| Compound | Space group | Functional | Remark | Result |
|---|---|---|---|---|
| monoclinic Ca$_{3}$Li$_{4}$Ge$_{2}$N$_{6}$ | C2/m, monoclinic | DFT-r2SCAN | - | calculated smallest direct gap 3.17 eV |
| monoclinic palladium silicide (Pd$_{6}$Si$_{5}$) | P2$_{1}$/m, monoclinic | DFT-r2SCAN | metallic, and in good metals electrons carry most of the heat | B/G 2.78; compressional wave velocity 5.48 km/s; v$_{t}$ 2.70 km/s; mean sound velocity v$_{m}$ 3.03 km/s; Debye temp. 366 K; glass limit of κ$_{lat}$ 1.0 W/(m K) |
| triclinic rubidium hexafluorocobaltate(III) | P$\bar{1}$, triclinic | r2SCAN+U shifted to the HSE06 gap | - | n(0) 1.48; ion-clamped dielectric constant 2.18; index of refraction at 589 nm 1.49; optical birefringence (λ → ∞) 0.016; Δn(589 nm) 0.018; Abbe value 48 |
| YSc2Al6 | P6/mmm | DFT-r2SCAN | - | average partial charge on yttrium by Bader partitioning 1.33 e; average partial charge on scandium by Bader partitioning 1.37 e; average partial charge on aluminum by Bader partitioning -0.68 e |
| orthorhombic Y$_{6}$Zn$_{5}$Sn intermetallic | Immm, orthorhombic | DFT-r2SCAN | - | ε$_{2}$^inter(3 eV) 14; ε$_{2}$^inter(5 eV) 5.1 |
| orthorhombic ditungsten carbide | Pnnm, orthorhombic | DFT-r2SCAN | - | bare plasma frequency ω$_{pl}$ 6.25 eV; Fermi velocity v$_{F}$ (rms) 6.26 ×10⁵ m/s; figure of merit ρ$_{0λ}$ 8.39 ×10⁻¹⁶ Ω m²; ω$_{p}$,min 5.16 eV; maximum plasma frequency 7.57 eV; product of resistivity and electron mean free path along the most favourable axis 5.96 ×10⁻¹⁶ Ω m² |
| SrCoIrB2 | I-4m2 | DFT-r2SCAN | - | Co 3d orbital occupancy per atom 7.9; occupied Co 3d band centre relative to E$_{F}$ -1.90 eV; Ir 5d orbital occupancy per atom 7.9; occupied Ir 5d band centre relative to E$_{F}$ -4.28 eV; B 2p orbital occupancy per atom 2.6; occupied B 2p band centre relative to E$_{F}$ -3.81 eV |
| monoclinic Rh$_{2}$Ga$_{5}$ intermetallic | C2/c, monoclinic | DFT-r2SCAN | - | mean interband ε″ (800–2500 nm) 27 |